Simulation summary

| crystal | system | functional | remark | core-level C 1s binding-energy shift (relative to C bonded to O and Co in gaseous CoCp(CO)2) [eV] |
|---|---|---|---|---|
| fluorinated monoclinic HfO2(-111), with 18.3 F per nm² | C atom (bonded to O and Co; C-O 1.14 Å, C-Co 1.73 Å) of intact adsorbed CoCp(CO)2, coverage 0.76 per nm² | HSE06 ΔSCF on r2SCAN+rVV10 geometries | not checked against measurements; the surface is metastable, as it has a lower form; a bond of the surface opens | 0.40 |